Calculated properties

Formula & System & Theory & Remark & Result \\
\hline
MoCl$_4$/SiH$_3$N(CH$_3$)$_2$ thermal ALD of Mo$_5$Si$_3$ (MoCl$_4$ dosed first) on Si-terminated Mo$_5$Si$_3$(110) & doses: 10 Pa for 2 s then 100 Pa for 10 s, with 5 s purges & a mean-field microkinetic model on RPBE//rev-vdW-DF2 (worse than guessing on published processes) & this model missed its lab check; some by-products' volatility is assumed; saturation is unsure, as dense layers rebuild the surface; no growth of Mo5Si3; that may be false, as this functional puts deposition too far uphill & net Mo growth per cycle (100 °C) 0.00 atoms/nm²; net Si growth per cycle (100 °C) 0.00 atoms/nm² \\
thermal ALD of MoSi2 on Mo/Si-terminated tetragonal MoSi2(110) from MoOCl4, then Si2H6 & doses: 10 Pa for 2 s then 100 Pa for 10 s, with 5 s purges & a mean-field microkinetic model on RPBE//rev-vdW-DF2 (worse than guessing on published processes) & this model missed its lab check; some by-products' volatility is assumed; etching; that may be false, as this functional puts deposition too far uphill; the amount may depend on the film's assumed reach; etching may be this functional's error & net Mo growth per cycle (300 °C) -0.22 atoms/nm²; net Si growth per cycle (300 °C) -0.43 atoms/nm²; net Mo growth per cycle (400 °C) -1.9 atoms/nm²; net Si growth per cycle (400 °C) -3.9 atoms/nm² \\
Mo(N(CH$_3$)$_2$)4/CH$_3$OH thermal ALD process for Mo on Mo(110) & doses: 10 Pa for 2 s then 100 Pa for 10 s, with 5 s purges & a mean-field microkinetic model on RPBE//rev-vdW-DF2 (worse than guessing on published processes) & this model missed its lab check; the model has no sink for the precursor's carbon, so any that stays limits growth; saturation is unsure, as dense layers rebuild the surface; no growth of Mo, with solid C favoured; that may be false, as this functional puts deposition too far uphill & net Mo growth per cycle (100 °C) 0.00 atoms/nm²; net Mo growth per cycle (300 °C) 0.00 atoms/nm² \\